With the study of doping limits (r2SCAN+rVV10, against HSE06's band edges), we obtain for Ag2GeHgS3Te (space group Cm, no. 8) a p-type doping limit above the valence-band top of 0.06 eV.

Calculations on S2Ta9V2 (space group I4/mmm, no. 139) with DFT (r2SCAN) yield a volume of 17.3 Å³ per atom.

Calculations on the (100) surface plane of AsGe3Ti2 (space group Amm2, no. 38) with DFT (r2SCAN) yield a surface energy of 0.69 J/m².

With DFT (r2SCAN), we obtain for the (103) surface plane of ordered Hf0.5Zr0.5Fe2Si (space group P4/mmm, no. 123) (spin polarisation off) a surface energy of 2.87 J/m².

With DFT (r2SCAN), we obtain for Ba2N4Nb7O6 (space group I4/mmm, no. 139) a magnetic moment of 0.00 μB per atom.

With DFT (r2SCAN), we obtain for Ti5TaO3 (space group P31m) a formation energy of -1.84 eV per atom.

With hybrid DFT (HSE06), we obtain for InGa3Se5 (space group P1) a calculated band gap of 2.64 eV.

Calculations on CsGaSe2 (space group C2/c, no. 15) with the study of doping limits (r2SCAN, against HSE06's band edges) yield a p-type doping limit above the valence-band top of -0.13 eV.